First-principles data

[r2SCAN meta-GGA] tetragonal Rh2ZnGa2 (P4/mbm): colour CIELAB (L*) = 74, colour CIELAB (a*) = -4, colour CIELAB (b*) = 4, colour CIELAB (C*) = 5